| formula | symmetry | method | density [g/cm^3] | average nearest-neighbour interatomic distance [Å] | lattice parameter a [Å] | lattice constant b [Å] | lattice constant c [Å] | lattice angle β of the conventional cell [°] |
|---|---|---|---|---|---|---|---|---|
| Pb1 S1 Sn1 Te1 | Cm, no. 8 | PBEsol | 7.162 | 2.930 | 14.85 | 8.617 | 8.590 | 125.0 |